1. YAl7N8 in Cm: DFT-r2SCAN root-mean-square displacement of Y along one axis at 298 K 0.063 Å, root-mean-square displacement of Al along one axis at 298 K 0.060 Å, root-mean-square displacement of N along one axis at 298 K 0.064 Å
2. trigonal ZnBeS₂ in P3m1: DFT-r2SCAN root-mean-square displacement of Zn along one axis at 298 K 0.094 Å, root-mean-square displacement of Be along one axis at 298 K 0.094 Å, root-mean-square displacement of S along one axis at 298 K 0.081 Å